Calculated properties

According to DFT-HSE06, the (001) surface of UPO4Cl in Cmcm (7.0 Å film) has a largest spin moment on one atom of 1.606 μB.

According to DFT-PBEsol, the (110) surface of TiMnRhGe in F-43m (8.4 Å film) has a largest spin moment on one atom of 2.744 μB.